First-principles data

## Ru$_2$Al$_3$ [I4/mmm, #139], gold diffusion via vacancies, starting pair Au_Al–V_Al, lowest pair with Au at Ru's site, elemental or spontaneous-vacancy rich limits, no competing compounds
PBEsol on r2SCAN geometries results
remark: the same calculation in r2SCAN missed its lab check; an upper bound; diffusion in real samples may be far faster
activation energy of diffusion with equilibrium vacancies (Ru-rich): 2.81 eV
activation energy of diffusion with equilibrium vacancies (Al-rich): 3.92 eV

## monoclinic HfO2 [P21/c], S on O's site next to Zr on Hf's site, charge 0, on the O site with 3 Hf at 2.04 to 2.14 Å, atom: Hf with 6 O at 2.04 to 2.33 Å and 1 S at 2.37 Å, 2.4 Å from the defect
r2SCAN ΔSCF results
remark: such values missed their lab check, which had only other elements; the frozen core may make Hf's shifts 10 to 20% too large
core-level Hf 4f binding-energy shift (relative to the perfect crystal): -0.27 eV
initial-state part of the Hf 4f shift (relative to the perfect crystal): -0.11 eV
final-state (screening) part of the Hf 4f shift (relative to the perfect crystal): -0.16 eV

## HCl on Cl/Ru(0001) at an Cl precoverage of 5.9 atoms/nm², supercell area of 1.02 nm²
r2SCAN+rVV10//rev-vdW-DF2 results
remark: the same calculation in rev-vdW-DF2 missed its lab check on clean surfaces
adsorption energy (negative if bound): -0.66 eV

## Sb_5 cluster on hydroxylated α-Al$_2$O$_3$(0001) with 15.3 bridging OH groups per nm², minimum-energy configuration found, non-reacted with the surface
PBEsol results
remark: the same calculation in r2SCAN+rVV10 missed its lab check
binding energy per atom against isolated adatoms (positive if bound): 1.93 eV
energy to detach one atom as an isolated adatom: 1.25 eV
binding energy per atom against free atoms (positive if bound): 2.52 eV
energy to split into adsorbed clusters of 3 and 2 atoms: 1.84 eV

## Ti(0001)/w-ZnO(0001)/Ti(0001) junction in short circuit, 8 cation planes, hcp Ti clamped to the film's in-plane lattice parameter, single-domain film
PBEsol on r2SCAN+rVV10 geometries results
remark: the same calculation in HSE06 missed its lab check; an electrode reconstructed; an interface reacted; carriers spilled into the film in r2SCAN+rVV10, so barriers and fields reflect a pinned band edge, not the interface
electron barrier (interface that the polarization points away from): -0.94 eV
electron barrier (interface that the polarization points toward): -0.45 eV
hole barrier (interface that the polarization points away from): 1.64 eV
hole barrier (interface that the polarization points toward): 1.15 eV

## NO adsorbed on the Al/Cu-terminated (101) surface of θ-CuAl$_2$
detailed balance with unit sticking on rev-vdW-DF2 results
remark: this method missed its lab check on binding energies
log10 of the desorption rate constant in s⁻¹ (200 °C): -15.6
log10 of the desorption rate constant in s⁻¹ (300 °C): -9.9
log10 of the desorption rate constant in s⁻¹ (400 °C): -5.9

## m-ZrO$_2$, C$_{\mathrm{O}}$-Si$_{\mathrm{Zr}}$ pair, charge +1, spin 1/2, on the O site with 4 Zr at a mean 2.21 Å, about C1 symmetry, nucleus: C with 1 O at 1.43 Å, 1 Si at 1.86 Å and 2 Zr at 2.38 to 2.79 Å, part of the defect and with the most spin
r2SCAN on HSE06 geometries results
remark: this charge is never the stable one; in a test radical the isotropic part was over 25% off the all-electron value
isotropic ¹³C hyperfine coupling a: 167 MHz
axial ¹³C hyperfine coupling b (A∥ = a + 2b): 69.7 MHz

## AlSb [F$\bar{4}$3m, #216], point defect N$_{\mathrm{Sb}}$, q = -1, S = 1/2, n$_{def}$ = 1 × 10²⁰ cm⁻³, T = 300 K, RTA solution, no scattering by free electrons or holes
PBEsol (partly with r2SCAN force constants) + T-matrix and Boltzmann transport results
remark: the same calculation in r2SCAN missed its lab check on dopants that give free carriers; the defect's scattering is probably a little low; leaves out scattering by the defect's spin or reorientation
phonon frequency (below which 50% of the heat is carried): 0.94 THz
phonon mean free path (below which 50% of the heat is carried): 600 nm

## amorphous In-Zn oxide (In:Zn = 1:3), O atom (bonded to 3 In and 1 Zn; 3.76 Å from the defect) at interstitial H (charge -1; as H on metal; nearest metals Zn at 1.7 Å, In at 1.9 Å, Zn at 2.2 Å, In at 2.5 Å and Zn at 2.9 Å)
r2SCAN results
remark: such values missed their lab check; a learned potential made the glass; usually not the lowest form at this charge
quadrupole coupling C_Q of ¹⁷O: 2.17 MHz
field-gradient asymmetry η: 0.26

## TiSi$_2$(001) (Strukturbericht C54, clean surface), surface Ti atom (bonded to H and 7 Si, and to Si of the adsorbate; 0.1 Å above the adsorbate-free surface's top heavy atom) beside intact adsorbed SiH3Cl, surface concentration Γ = 0.64 nm⁻²
r2SCAN+rVV10 results
remark: the thin slab distorts; the surface is metastable, as it has a lower form; at best metastable, as a reacted form is lower
bond length Ti-H: 1.84 Å
shortest bond length Ti-Si: 2.58 Å
longest bond length Ti-Si: 2.93 Å
bond length Ti-Si (to the adsorbate): 2.60 Å

## amorphous Ga-Zn oxide (Ga:Zn = 2:1), O atom (bonded to 3 Ga and 1 Zn; to 2 Ga and 1 Zn without the defect; 3.51 Å from the defect) at an O vacancy (charge +2; the missing O was bonded to 2 Ga and 1 Zn; nearest metals Zn at 2.2 Å, Ga at 2.9 Å, Ga at 3.4 Å, Ga at 3.4 Å and Zn at 3.4 Å)
HSE06 on r2SCAN geometries results
remark: such values missed their lab check; a learned potential made the glass; includes a lasting rearrangement of the glass
quadrupole coupling C_Q of ¹⁷O: 2.42 MHz

## the reaction cod* → cyclo[CH2CH2CHCHCH2CHCHCH]* + H* on Rh(100), cod: 1,5-cyclooctadiene
harmonic transition-state theory on RPBE//rev-vdW-DF2 results
log10 of the forward rate constant in s⁻¹ (200 °C): 11.1
log10 of the forward rate constant in s⁻¹ (300 °C): 11.4
log10 of the forward rate constant in s⁻¹ (400 °C): 11.6
log10 of the backward rate constant in s⁻¹ (300 °C, per site at unit coverages): 6.9
log10 of the reaction probability per collision from the gas (300 °C): -3.8

## sinoite (Si$_2$N$_2$O), point defect Cr$_{\mathrm{Si}}$, charge -1, spin 3/2, about C1 symmetry, nucleus: Si with 1 O at 1.63 Å and 3 N at 1.68 to 1.74 Å, 3.17 Å from the atom with the most spin
HSE06 results
remark: the isotropic part lacks core polarization
principal ²⁹Si hyperfine value (smallest in size): -8.26 MHz
principal ²⁹Si hyperfine value (middle in size): -8.61 MHz
principal ²⁹Si hyperfine value (largest in size): -10.8 MHz

## β-Si$_3$N$_4$(0001) with respective NH$_2$ and NH surface densities of 6.0 and 6.0 nm⁻², reaction N-Al(NH2)(OiPr)* + NH3 → N-Al(NH2)2* + iPrOH (co-reactant's ligand exchange; following N-H* + AlMe2(OiPr) → N-AlMe(OiPr)* + CH4 and then N-AlMe(OiPr)* + NH3 → N-Al(NH2)(OiPr)* + CH4; the grafted Al is bonded to one N and two NH2 of the surface), cell area 1.50 nm²
RPBE//r2SCAN+rVV10 results
remark: not checked against measurements; includes a rearrangement of the surface; other bonds change too
adsorption energy before reaction (negative if bound): -0.82 eV

## Hf(CH$_3$O)$_2$(NH$_2$)$_2$ + NH$_3$ → Hf(CH$_3$O)(NH$_2$)$_3$ + CH$_3$OH (gas-phase protonolysis)
transition-state theory with Eckart tunneling on PW6B95-D3(BJ)//ωB97X-D3(BJ) results
remark: the same calculation in ωB97M-V missed its lab check on rates
log10 of the rate constant in cm³ molecule⁻¹ s⁻¹ (100 °C, high-pressure limit): -19.6
log10 of the rate constant in cm³ molecule⁻¹ s⁻¹ (200 °C, high-pressure limit): -18.0
log10 of the rate constant in cm³ molecule⁻¹ s⁻¹ (300 °C, high-pressure limit): -17.2
log10 of the rate constant in cm³ molecule⁻¹ s⁻¹ (400 °C, high-pressure limit): -16.7

## H-terminated Ge(001)-(2×1) except at the reaction site, reaction SiH2Cl2(g) → SiHCl2* + H* (dissociative adsorption; SiHCl2 goes to the Sn atom and H to the Ge atom) at the two atoms of one dimer (bare Ge and bare Sn), 2.56 nm² supercell
transition-state theory on rev-vdW-DF2//r2SCAN+rVV10 results
remark: r2SCAN+rVV10 missed its lab check on barriers; one fragment hasn't reached its own site; the saddle may be that of another motion
log10 of the rate of crossing the barrier in s⁻¹ (from the gas at 1 Torr, per free site, 300 °C): -0.3
log10 of the rate of crossing the barrier in s⁻¹ (from the gas at 1 Torr, per free site, 400 °C): 0.0
log10 of the rate of crossing the barrier in s⁻¹ (from the gas at 1 Torr, per free site, 500 °C): 0.3
log10 of the rate constant of crossing the barrier in s⁻¹ (from an intermediate, 300 °C): 8.2
log10 of the rate constant of crossing the barrier in s⁻¹ (from an intermediate, 400 °C): 8.9
log10 of the rate constant of crossing the barrier in s⁻¹ (from an intermediate, 500 °C): 9.4

## loss of one I atom from adsorbed SiH$_2$I$_2$ to the Mo(110) surface, leaving SiH$_2$I* and I*
harmonic transition-state theory on r2SCAN+rVV10//rev-vdW-DF2 results
remark: the same calculation in rev-vdW-DF2 missed its lab check on barriers; it probably has a faster way to split; no saddle, as the path falls straight to the products; a reactant or product has no intact minimum; further bonds break past the saddle
log10 of the backward rate constant in s⁻¹ (300 °C, per site at unit coverages): -20.8

## periclase (MgO), Li$_{\mathrm{Mg}}$-N$_{\mathrm{O}}$ pair, charge -1, spin 1/2, about C4v symmetry, nucleus: N with 5 Mg at 2.10 to 2.14 Å and 1 Li at 2.23 Å, part of the defect and with the most spin
HSE06 results
net p spin on the atom (in its PAW sphere): 0.514 electrons

## SiO$_2$(101) (α-cristobalite, 4.9 single silanols/nm²), band of the C-C stretch of CH3 bonded to C (the lower in wavenumber of 2 such; one mode per cell) at the reacting site after the step O-H* + Ru(EtCp)(dmpd) → O-Ru(dmpd)* + EtCpH (dmpd = 2,4-dimethylpentadienyl), 1.6 nm² surface cell
r2SCAN+rVV10 results
remark: not checked against measurements; the product may have lower forms
infrared intensity (per cell, field normal to the surface): 0.9 km/mol

## interstitial H in amorphous In-Si-Zn oxide (In:Si:Zn = 3:1:2), 145-atom sample no. 4, Fermi level at the conduction band minimum, against ½H2
HSE06 (relaxed in HSE06) results
remark: a learned potential made the glass; not checked against measurements
formation energy at the most stable site (charge +1): -0.88 eV
formation energy at the most stable site (charge -1, counting only the hydride at -1): 0.43 eV

## zinc-blende GaAs, Se$_{\mathrm{As}}$-V$_{\mathrm{As}}$ pair, total magnetization (μB): 0 for q = 0, 1 for q = -1
HISS results
remark: one charge is never the lowest (negative U); the same atoms are lower as another defect; it has rearranged away from the named sites; one vibration describes it poorly; such barriers missed their lab check, and real ones can be far lower
classical capture barrier from the configuration-coordinate curves (electron capture at charge 0): 0.06 eV
Marcus capture barrier (electron capture at charge 0): 0.00 eV

## cubic BN, point defect Mg$_{\mathrm{B}}$, total magnetization (μB): 1 for q = 0, 0 for q = -1
DD-r2SCAN results
remark: such values missed their lab check
effective phonon energy (charge 0, along the 0/-1 configuration coordinate): 100 meV
relaxation energy (charge -1, from the geometry of charge 0): 0.58 eV
Huang Rhys factor (charge -1, from the geometry of charge 0): 4.6
effective phonon energy (charge -1, along the 0/-1 configuration coordinate): 116 meV
emission width at 0 K (electron capture at charge 0): 0.67 eV

## ordered Ga$_{0.75}$Al$_{0.25}$P [P$\bar{4}$3m, #215], point defect Ge$_{\mathrm{Ga}}$, ordered phase of the alloy
HSE06 results
remark: a less sure level; may be too deep; this method missed its lab check
transition level above valence band (+1/0): 2.06 eV
transition level below conduction band (+1/0): 0.23 eV

## distorted form of the adsorbate-free c-TaN(100) surface, S atom (bonded to H and C, and to Ta of the surface) of intact adsorbed BuSH, surface concentration Γ = 0.65 nm⁻²
r2SCAN ΔSCF on r2SCAN+rVV10 geometries results
remark: not checked against measurements; the thin slab distorts; the surface is metastable, as it has a lower form; the slab is probably too thin, so it may be 0.4 eV off
core-level S 2p3/2 binding-energy shift (relative to S bonded to H and C in gaseous BuSH, after adding the adsorbate-free surface's work function): -1.27 eV
initial-state part of the S 2p3/2 shift (relative to S bonded to H and C in gaseous BuSH, after adding the adsorbate-free surface's work function): 1.72 eV
final-state (screening) part of the S 2p3/2 shift (relative to S bonded to H and C in gaseous BuSH, after adding the adsorbate-free surface's work function): -2.99 eV